Computed values

* Cs3NaV2Cl9 in C2/m: r2SCAN+U+rVV10 E above hull 33 meV atom⁻¹, calculated density 3.54 g/cc
* apatite-type Pb$_{5}$(AsO$_{4}$)$_{3}$Cl: DFT-r2SCAN E above hull 0.0 meV atom⁻¹, cohesive energy (E$_{coh}$) 4.24 eV/atom, calculated density 7.25 g/cc, heat of formation with spin-orbit effects included -1.392 eV/atom; vs experiment: density 7.28 g/cm³ (mimetesite)